With r2SCAN+rVV10 with HSE06 band edges, we obtain for a missing N atom (v<sub>N</sub>) in C<sub>6</sub>H<sub>4</sub>CsNO<sub>3</sub> (P2<sub>1</sub>/c, #14) a donor level (1+/0) above E<sub>v</sub> of 1.16 eV, a donor level (1+/0) below E<sub>c</sub> of 2.62 eV, an acceptor level (0/1-) above E<sub>v</sub> of 2.77 eV and an acceptor level (0/1-) below E<sub>c</sub> of 1.01 eV.
Calculations on a missing In atom (v<sub>In</sub>) in In<sub>2</sub>(CN<sub>2</sub>)<sub>3</sub> (R-3c, #167) with HSE06 hybrid DFT yield a transition level (1-/3-) above E<sub>v</sub> of 1.80 eV and a transition level (1-/3-) below E<sub>c</sub> of 1.57 eV.
Calculations on a missing Mg atom (v<sub>Mg</sub>) in MgZnSe<sub>2</sub> (Cm, #8) (site 2a at 0 0 0) with r2SCAN+rVV10 with HSE06 band edges yield a double acceptor level (1-/2-) above E<sub>v</sub> of 1.60 eV and a double acceptor level (1-/2-) below E<sub>c</sub> of 1.39 eV.
With r2SCAN with HSE06 band edges, we obtain for an Al-on-Si substitution (Al<sub>Si</sub>) in Ge<sub>3</sub>SiO<sub>8</sub> (P3<sub>2</sub>21, #154) (remark: further charges may be stable) an acceptor level (0/1-) above E<sub>v</sub> of 2.24 eV and an acceptor level (0/1-) below E<sub>c</sub> of 3.61 eV.
Calculations on interstitial Sb (Sb<sub>i</sub>) in GaAlSb<sub>2</sub> (R3m, #160) with r2SCAN+rVV10 with HSE06 band edges yield a donor level (1+/0) above E<sub>v</sub> of 0.55 eV, a donor level (1+/0) below E<sub>c</sub> of 0.50 eV, an acceptor level (0/1-) above E<sub>v</sub> of 0.59 eV and an acceptor level (0/1-) below E<sub>c</sub> of 0.46 eV.
Calculations on a Zr-on-Li substitution (Zr<sub>Li</sub>) in ferroelectric LiNbO<sub>3</sub> with DD-RSH-CAM yield a triple donor level (3+/2+) above E<sub>v</sub> of 4.69 eV and a triple donor level (3+/2+) below E<sub>c</sub> of 1.51 eV.
With r2SCAN+rVV10 with HSE06 band edges, we obtain for Cl on S's site in SiS2 (P21/c) (site 4e at 0.25 0.14 0.49) (remark: further charges may be stable) a transition level (1+/1-) above E<sub>v</sub> of 2.55 eV and a transition level (1+/1-) below E<sub>c</sub> of 1.53 eV.
Calculations on Al on Mg's site in Mg3WO6 (R-3) with HSE06 hybrid DFT yield a donor level (1+/0) above E<sub>v</sub> of 3.74 eV and a donor level (1+/0) below E<sub>c</sub> of 1.07 eV.
With DD-RSH-CAM, we obtain for a F-on-S substitution (F<sub>S</sub>) in 2H-MoS<sub>2</sub> (P6<sub>3</sub>/mmc, #194) a donor level (1+/0) above E<sub>v</sub> of 0.50 eV, a donor level (1+/0) below E<sub>c</sub> of 0.97 eV, an acceptor level (0/1-) above E<sub>v</sub> of 1.39 eV and an acceptor level (0/1-) below E<sub>c</sub> of 0.08 eV.
With r2SCAN with HSE06 band edges, we obtain for S on P's site in Ca4AsPO (I4mm) a donor level (1+/0) above E<sub>v</sub> of 2.02 eV and a donor level (1+/0) below E<sub>c</sub> of 0.01 eV.
Calculations on a missing O atom (v<sub>O</sub>) in Au<sub>2</sub>O(SeO<sub>3</sub>)<sub>2</sub> (Pba2, #32) (site 2a at 0 0 0.69) with HSE06 hybrid DFT yield an acceptor level (0/1-) above E<sub>v</sub> of 2.23 eV and an acceptor level (0/1-) below E<sub>c</sub> of 0.77 eV.
Calculations on a Ti-on-Al substitution (Ti<sub>Al</sub>) in B3 AlP with HSE06 hybrid DFT yield a donor level (1+/0) above E<sub>v</sub> of 1.03 eV, a donor level (1+/0) below E<sub>c</sub> of 1.26 eV, an acceptor level (0/1-) above E<sub>v</sub> of 2.14 eV and an acceptor level (0/1-) below E<sub>c</sub> of 0.15 eV.
Calculations on Mo on Mg's site in β-MgMoO4 (C2/m) (site 4i at 0.2 0 0.36) with HSE06 hybrid DFT (remark: further charges may be stable) yield a donor level (1+/0) above E<sub>v</sub> of 4.49 eV, a donor level (1+/0) below E<sub>c</sub> of 0.71 eV, an acceptor level (0/1-) above E<sub>v</sub> of 4.97 eV and an acceptor level (0/1-) below E<sub>c</sub> of 0.23 eV.
With r2SCAN meta-GGA, we obtain for the Ca–Sn complex (Ca<sub>Ga</sub>–Sn<sub>Ga</sub>) in β-Ga<sub>2</sub>O<sub>3</sub> a donor level (1+/0) above E<sub>v</sub> of -0.09 eV.
Calculations on interstitial H in NaSmSe2 (R-3m) with HSE06 hybrid DFT (remark: 4f levels left out) yield a transition level (1+/1-) above E<sub>v</sub> of 1.51 eV and a transition level (1+/1-) below E<sub>c</sub> of 1.03 eV.
With r2SCAN meta-GGA, we obtain for the B–vacancy complex (B<sub>N</sub>–v<sub>N</sub>) in hexagonal BN (remark: B_N–v_N(-2) has rearranged away from the named sites; B_N–v_N(-3) has rearranged away from the named sites; B_N–v_N(-3) may not be converged; at or just beyond a band edge in HSE06) a triple acceptor level (2-/3-) above E<sub>v</sub> of 5.12 eV.
Calculations on a Mg-on-Sc substitution (Mg<sub>Sc</sub>) in BiScO<sub>4</sub> (Cmmm, #65) with HSE06 hybrid DFT (remark: further charges may be stable) yield an acceptor level (0/1-) above E<sub>v</sub> of 0.62 eV and an acceptor level (0/1-) below E<sub>c</sub> of 1.13 eV.
Calculations on interstitial Ca in CaGeO3 perovskite (Pnma) with r2SCAN with HSE06 band edges (remark: further charges may be stable) yield a double donor level (2+/1+) above E<sub>v</sub> of 3.80 eV, a double donor level (2+/1+) below E<sub>c</sub> of 0.09 eV, a donor level (1+/0) above E<sub>v</sub> of 3.86 eV and a donor level (1+/0) below E<sub>c</sub> of 0.02 eV.
With HSE06 hybrid DFT, we obtain for a missing O atom (v<sub>O</sub>) in BaAl<sub>2</sub>O(BO<sub>3</sub>)<sub>2</sub> (R32, #155) (site 18f at 0.03 0.57 0.93) a transition level (2+/0) above E<sub>v</sub> of 2.64 eV, a transition level (2+/0) below E<sub>c</sub> of 3.74 eV, an acceptor level (0/1-) above E<sub>v</sub> of 6.13 eV and an acceptor level (0/1-) below E<sub>c</sub> of 0.26 eV.
With r2SCAN meta-GGA, we obtain for the C–Ca complex (C<sub>Al</sub>–Ca<sub>Al</sub>) in sapphire (Al<sub>2</sub>O<sub>3</sub>) (remark: C_Al–Ca_Al(-4) has rearranged away from the named sites; the host may rearrange around C_Al–Ca_Al(-4); C_Al–Ca_Al(-4) may not be converged) a transition level (3-/4-) above E<sub>v</sub> of 6.30 eV.
With HSE06 hybrid DFT, we obtain for the W–vacancy complex (W<sub>In</sub>–v<sub>Zn</sub>) in InGaZnO<sub>4</sub> (P2/m, #10) (an ordered alloy) a double donor level (2+/1+) above E<sub>v</sub> of 0.36 eV, a double donor level (2+/1+) below E<sub>c</sub> of 2.63 eV, a donor level (1+/0) above E<sub>v</sub> of 2.75 eV and a donor level (1+/0) below E<sub>c</sub> of 0.23 eV.
Calculations on Mg on Al's site in YAl7N8 (Cm) (site 2a at 0.1 0 0.67) with r2SCAN with HSE06 band edges (remark: further charges may be stable) yield an acceptor level (0/1-) above E<sub>v</sub> of 1.00 eV and an acceptor level (0/1-) below E<sub>c</sub> of 3.53 eV.
Calculations on an Al-on-Si substitution (Al<sub>Si</sub>) in sinoite (Si<sub>2</sub>N<sub>2</sub>O) with PBE0 yield a donor level (1+/0) above E<sub>v</sub> of 0.43 eV and an acceptor level (0/1-) above E<sub>v</sub> of 1.16 eV.
With r2SCAN meta-GGA, we obtain for B on C's site next to a vacancy of Si in 4H-SiC (P63mc) (remark: B_C–v_Si(0) can rearrange into a lower defect; B_C–v_Si(-1) can rearrange into a lower defect; B_C–v_Si can rearrange into a lower defect) an acceptor level (0/1-) above E<sub>v</sub> of 0.70 eV.